First-principles data

When InTiGa2 (space group P4/mmm, tetragonal) is calculated with LDA (remark: without LO-TO splitting), the top optical phonon is 233 cm⁻¹.
When Ta2NbPt (space group Fm-3m) is calculated with SevenNet-0 (machine-learned potential) (remark: without LO-TO splitting), the top optical phonon is 144 cm⁻¹.
We ran PBEsol on Ni7Cu (space group Fm-3m, cubic) (cell parameters taken from Pd7Cu) (remark: without LO-TO splitting) and found that its top optical phonon is 125 cm⁻¹.
We ran rev-vdW-DF2 on CaPtLi2 (space group P4/mmm, tetragonal) (cell parameters taken from CaPtAu2) (remark: without LO-TO splitting) and found that its top optical phonon is 416 cm⁻¹.
When ScCu2GaO4 (space group P-3m1, trigonal) is calculated with r²SCAN (remark: without LO-TO splitting), the top optical phonon is 753 cm⁻¹.
When SnGeSi (space group C2/m, monoclinic) (-1.6% (100) biaxial strain) is calculated with PET-OMAD-S (machine-learned potential) (remark: without LO-TO splitting), the top optical phonon is 449 cm⁻¹.
When YTi2InC (space group P4/mmm, tetragonal) is calculated with PET-OMat-S (machine-learned potential) (remark: without LO-TO splitting), the top optical phonon is 579 cm⁻¹.
When Co2GaBiO6 (space group R3, rhombohedral) is calculated with PBEsol (remark: not the ground state; without LO-TO splitting), the top optical phonon is 575 cm⁻¹.
When HgCd3S2Te2 (space group P3m1, trigonal) is calculated with r²SCAN (remark: without LO-TO splitting), the top optical phonon is 274 cm⁻¹.
We ran r²SCAN on VFeCoIn (space group F-43m, cubic) (remark: not the ground state; doubtful; without LO-TO splitting) and found that its top optical phonon is 229 cm⁻¹.
When Ba2CuAuO4 (space group P4/mmm, tetragonal) (-3% (100) biaxial strain) is calculated with PBEsol (remark: without LO-TO splitting), the top optical phonon is 682 cm⁻¹.
When Mg5SSe4 (space group Immm, orthorhombic) is calculated with PET-OMAD-S (machine-learned potential) (remark: without LO-TO splitting), the top optical phonon is 302 cm⁻¹.
We ran PBEsol on RuPt2Al4 (space group R-3m) (-2% uniaxial strain along [0001]) (remark: without LO-TO splitting) and found that its top optical phonon is 382 cm⁻¹.
We ran PBEsol on dinickel boride (Ni2B) (space group I4/mcm, tetragonal) (uniaxial strain ∥ [001]: -1.2%) (remark: without LO-TO splitting) and found that its top optical phonon is 500 cm⁻¹.
We ran PET-OMat-S (machine-learned potential) on Hf6Nb2WIn3 (space group Cmmm, orthorhombic) (remark: without LO-TO splitting) and found that its top optical phonon is 182 cm⁻¹.
We ran r2SCAN+D3(BJ) on CsNaZnO2 (space group C2/c) (remark: without LO-TO splitting) and found that its top optical phonon is 517 cm⁻¹.
We ran PBEsol on YPt (space group Cmcm, orthorhombic) (remark: without LO-TO splitting) and found that its top optical phonon is 174 cm⁻¹.
When Ta2W2Re (space group I4mm, tetragonal) is calculated with PET-OMAD-S (machine-learned potential) (remark: without LO-TO splitting), the top optical phonon is 204 cm⁻¹.
When Ru3Sb2 (space group P-3m1, trigonal) is calculated with HSE06 (remark: without LO-TO splitting), the top optical phonon is 255 cm⁻¹.
When InGaAl3P5 (space group Imm2) (+0.5% biaxial strain in the (001) plane) is calculated with r²SCAN (remark: without LO-TO splitting), the top optical phonon is 466 cm⁻¹.
When Ruddlesden-Popper Ba2ZrO4 is calculated with rigid-ion Morse (force field) (remark: without LO-TO splitting), the top optical phonon is 850 cm⁻¹.
When MgAgVO4 (space group I-4, tetragonal) is calculated with PET-OMat-S (machine-learned potential) (remark: without LO-TO splitting), the top optical phonon is 816 cm⁻¹.
We ran r2SCAN+D3(BJ) on HfZrPtSe6 (space group P3m1, trigonal) (remark: without LO-TO splitting) and found that its top optical phonon is 268 cm⁻¹.
When K2AgIrCl6 (space group P-3m1, trigonal) (uniaxial strain ∥ [1-100]: +0.5%) is calculated with PBEsol (remark: without LO-TO splitting), the top optical phonon is 323 cm⁻¹.